r2SCAN+rVV10 gives Ba4Ca8Al3Pb (Cm) (remark: doubtful: it includes the strain energy of another functional's geometry) an E_form of -0.2 eV per atom.

HSE gives K4NaAt5 (R-3m) an E_form of -1.7 eV per atom.

r²SCAN predicts that Zr6BiSb2O6 (Fmmm) has an E_form of -2.5 eV per atom.

WC predicts that Cs2RhF4Cl2 (I4/mmm) (remark: doubtful: it includes the strain energy of another functional's geometry) has an E_form of -2.1 eV per atom.

r2SCAN+SOC gives CsKC2 (Pnma) (remark: doubtful: it includes the strain energy of another functional's geometry) an E_form of 0.1 eV per atom.

optB88-vdW gives CuNb2Se6 (C2/m) (remark: doubtful: it includes the strain energy of another functional's geometry) an E_form of -0.6 eV per atom.

GAM predicts that Pb2Sn4TeSSe4 (Cmmm) has an E_form of -0.3 eV per atom.

SCAN gives InGa3As2Sb2 (Cm) (remark: doubtful: it includes the strain energy of another functional's geometry) an E_form of -0.2 eV per atom.